CSe2 (P4_2/mnm, #136); HSE06+D3 (remark: without LO-TO splitting); ω_max(Γ) 1315 cm^-1
BaFe2As4O14 (C2/c); MACE-MPA-0 (machine-learned potential) (remark: not the ground state; without LO-TO splitting); ω_max(Γ) 924 cm^-1
ScTi3Bi2P2 (P3m1, #156); LDA (remark: without LO-TO splitting); ω_max(Γ) 428 cm^-1
FeNiAl2 (P4/mmm, #123); SevenNet-0 (machine-learned potential) (remark: without LO-TO splitting); ω_max(Γ) 344 cm^-1
MgRhCo2C (P4/mmm, #123); SevenNet-0 (machine-learned potential) (remark: without LO-TO splitting); ω_max(Γ) 529 cm^-1
Hf2Ti2BiSb (I4mm, #107); PET-MAD-S 1.6 (machine-learned potential) (remark: without LO-TO splitting); ω_max(Γ) 295 cm^-1
Cd2Mg4S5Se (P3m1, #156); PET-OMat-S (machine-learned potential) (remark: without LO-TO splitting); ω_max(Γ) 373 cm^-1
ZnGa3AsTe4 (P1); PET-OMAD-S (machine-learned potential) (remark: without LO-TO splitting); ω_max(Γ) 253 cm^-1
SrAu2S2 (P-3m1); PBEsol (remark: without LO-TO splitting); ω_max(Γ) 179 cm^-1
HfW2CrN2 (P4mm, #99); MACE-MPA-0 (machine-learned potential) (remark: without LO-TO splitting); ω_max(Γ) 575 cm^-1
K2NbVS4 (P-6m2, #187); LDA (remark: without LO-TO splitting); ω_max(Γ) 446 cm^-1
VMoPt8 (P4/m, #83); PBEsol (remark: without LO-TO splitting); ω_max(Γ) 215 cm^-1